| Compound | Space group | experimental value | Method | Result |
|---|---|---|---|---|
| plutonium tetraiodide | No. 2 | - | r²SCAN+rVV10 shifted to the HSE06 gap | refractive index at 589 nm in a direction 22° from the a axis 1.87; real part of the refractive index at 589 nm with the electric field 39° off the b axis 2.01; refractive index (589 nm, 50° from c) 2.15 |
| AuInI$_{4}$ | No. 82 | - | r²SCAN+rVV10 shifted to the HSE06 gap | ordinary index n$_{o}$ at 589 nm (E ⊥ c) 2.47; index of refraction along c at a wavelength of 589 nm 2.49 |
| potassium hexachloroniobate(IV) | No. 128 | - | r²SCAN+rVV10 shifted to the HSE06 gap | ordinary index n$_{o}$ at 589 nm (E ⊥ c) 1.76; index of refraction along c at a wavelength of 589 nm 1.49 |
| FrCoBr3 | P63/mmc | - | r²SCAN+U+rVV10 shifted to the HSE06 gap | ordinary index n$_{o}$ at 589 nm (E ⊥ c) 1.90; index of refraction along c at a wavelength of 589 nm 1.93 |
| C$_{14}$H$_{14}$N$_{4}$O$_{4}$Zn | No. 9 | - | r²SCAN+rVV10 shifted to the HSE06 gap | refractive index n along [010] at λ = 589 nm 1.69; refractive index at 589 nm in a direction 23° from the a axis 1.73; refractive index (589 nm, 52° from c) 1.81 |
| Li$_{4}$MnFe$_{3}$(BO$_{3}$)$_{4}$ | No. 1 | - | r²SCAN+U shifted to the HSE06 gap | refractive index (589 nm, 16° from c) 1.74; refractive index at 589 nm in a direction 29° from the a axis 1.78; real part of the refractive index at 589 nm with the electric field 8° off the b axis 1.78 |
| Ba$_{3}$ThSe$_{5}$S$_{2}$ | No. 44 | - | r²SCAN+rVV10 shifted to the HSE06 gap | index of refraction along a at a wavelength of 589 nm 2.51; refractive index n along [010] at λ = 589 nm 2.58; index of refraction along c at a wavelength of 589 nm 2.47 |
| orthorhombic Bi$_{5}$O$_{7}$I | - | - | r²SCAN+rVV10 shifted to the HSE06 gap | index of refraction along a at a wavelength of 589 nm 2.45; refractive index n along [010] at λ = 589 nm 2.47; index of refraction along c at a wavelength of 589 nm 2.41 |
| Rb5ScO4 | Pmmn | - | r²SCAN shifted to the HSE06 gap | index of refraction along a at a wavelength of 589 nm 1.74; refractive index n along [010] at λ = 589 nm 1.74; index of refraction along c at a wavelength of 589 nm 1.71 |
| Cs$_{2}$Tl$_{2}$MnCl$_{6}$ | No. 12 | - | r²SCAN+U+rVV10 shifted to the HSE06 gap | refractive index at 589 nm in a direction 47° from the a axis 1.82; refractive index (589 nm, 25° from c) 1.85; refractive index n along [010] at λ = 589 nm 1.85 |
| Cs$_{2}$TcBrCl$_{5}$ | No. 107 | - | r²SCAN+rVV10 shifted to the HSE06 gap | ordinary index n$_{o}$ at 589 nm (E ⊥ c) 1.94; index of refraction along c at a wavelength of 589 nm 2.00 |
| TlAgReCl6 | P-31c | - | r²SCAN+rVV10 shifted to the HSE06 gap | ordinary index n$_{o}$ at 589 nm (E ⊥ c) 2.14; index of refraction along c at a wavelength of 589 nm 2.08 |
| GaSbO4 | P21/c | - | r²SCAN shifted to the HSE06 gap | refractive index (589 nm, 29° from c) 1.94; refractive index n along [010] at λ = 589 nm 1.95; refractive index at 589 nm in a direction 52° from the a axis 2.02 |
| Sr$_{2}$BiMnS$_{5}$ | No. 36 | - | r²SCAN shifted to the HSE06 gap | index of refraction along a at a wavelength of 589 nm 2.88; refractive index n along [010] at λ = 589 nm 2.81; index of refraction along c at a wavelength of 589 nm 2.62 |
| BaOsCl$_{6}$ | No. 166 | - | r²SCAN+rVV10 shifted to the HSE06 gap | ordinary index n$_{o}$ at 589 nm (E ⊥ c) 2.32; index of refraction along c at a wavelength of 589 nm 2.34 |
| Ag3PdF6 | P21/c | - | r²SCAN shifted to the HSE06 gap | refractive index (589 nm, nearly ⊥ ab plane) 2.61; refractive index n along [010] at λ = 589 nm 3.10; refractive index at 589 nm in a direction 9° from the a axis 2.93 |
| CsKNpCl6 | P-31c | - | r²SCAN+rVV10 shifted to the HSE06 gap | ordinary index n$_{o}$ at 589 nm (E ⊥ c) 1.69; index of refraction along c at a wavelength of 589 nm 1.67 |
| CaMgPuO$_{6}$ | No. 163 | - | r²SCAN shifted to the HSE06 gap + SOC | ordinary index n$_{o}$ at 589 nm (E ⊥ c) 2.95; index of refraction along c at a wavelength of 589 nm 2.75 |
| ramsdellite manganese dioxide | No. 62 | MnO2 (phase not stated): refractive index = 2.4 | r²SCAN+U shifted to the HSE06 gap | index of refraction along a at a wavelength of 589 nm 2.83; refractive index n along [010] at λ = 589 nm 2.86; index of refraction along c at a wavelength of 589 nm 2.54 |
| Tl3Sr2USe6 | C2/m | - | r²SCAN+rVV10 shifted to the HSE06 gap | refractive index at 589 nm in a direction 21° from the a axis 3.05; real part of the refractive index at 589 nm with the electric field 19° off the b axis 3.09; refractive index (589 nm, 28° from c) 3.29 |
| LiMnI$_{3}$ | No. 12 | - | r²SCAN+U+rVV10 shifted to the HSE06 gap | refractive index at 589 nm in a direction 10° from the a axis 2.00; refractive index n along [010] at λ = 589 nm 2.02; refractive index (589 nm, nearly ⊥ ab plane) 2.03 |
| AgNi$_{2}$IO$_{6}$ | No. 146 | - | r²SCAN+U shifted to the HSE06 gap | ordinary index n$_{o}$ at 589 nm (E ⊥ c) 2.28; index of refraction along c at a wavelength of 589 nm 2.29 |
| Ca$_{7}$H$_{12}$Cl$_{2}$ | No. 174 | - | r²SCAN shifted to the HSE06 gap | ordinary index n$_{o}$ at 589 nm (E ⊥ c) 1.99; index of refraction along c at a wavelength of 589 nm 1.96 |
| NaRaSc(BO$_{3}$)$_{2}$ | No. 148 | - | r²SCAN shifted to the HSE06 gap | ordinary index n$_{o}$ at 589 nm (E ⊥ c) 1.77; index of refraction along c at a wavelength of 589 nm 1.71 |
| RbAgBrF | No. 187 | - | r²SCAN+rVV10 shifted to the HSE06 gap | ordinary index n$_{o}$ at 589 nm (E ⊥ c) 1.90; index of refraction along c at a wavelength of 589 nm 1.75 |
| C10H9FN2O4 | P-1 | - | r²SCAN+rVV10 shifted to the HSE06 gap | real part of the refractive index at 589 nm with the electric field 26° off the b axis 1.54; refractive index at 589 nm in a direction 21° from the a axis 1.92; refractive index (589 nm, 37° from c) 2.20 |
| Ba$_{2}$TaO$_{3}$N | No. 71 | - | r²SCAN shifted to the HSE06 gap | index of refraction along a at a wavelength of 589 nm 2.22; refractive index n along [010] at λ = 589 nm 2.76; index of refraction along c at a wavelength of 589 nm 2.26 |
| CdBeTe$_{2}$ | No. 8 | - | r²SCAN+rVV10 shifted to the HSE06 gap | refractive index along a* (λ = 589 nm) 2.88; refractive index n along [010] at λ = 589 nm 2.89; index of refraction along c at a wavelength of 589 nm 2.99 |
| RbBa$_{2}$Mn$_{2}$F$_{11}$ | No. 139 | - | r²SCAN+U shifted to the HSE06 gap | ordinary index n$_{o}$ at 589 nm (E ⊥ c) 1.53; index of refraction along c at a wavelength of 589 nm 1.48 |
| LiAcCd$_{2}$O$_{4}$ | No. 63 | - | r²SCAN shifted to the HSE06 gap | index of refraction along a at a wavelength of 589 nm 2.19; refractive index n along [010] at λ = 589 nm 2.12; index of refraction along c at a wavelength of 589 nm 2.14 |
| Sr$_{5}$Ca$_{3}$Mn$_{7}$TiO$_{24}$ | No. 8 | - | r²SCAN+U shifted to the HSE06 gap | refractive index n along [010] at λ = 589 nm 2.88; refractive index at 589 nm nearly normal to the bc plane 2.91; refractive index (589 nm, 5° from c) 2.92 |
| C$_{20}$H$_{10}$N$_{4}$O$_{4}$ | No. 64 | - | r²SCAN+rVV10 shifted to the HSE06 gap | index of refraction along a at a wavelength of 589 nm 2.09; refractive index n along [010] at λ = 589 nm 1.99; index of refraction along c at a wavelength of 589 nm 1.67 |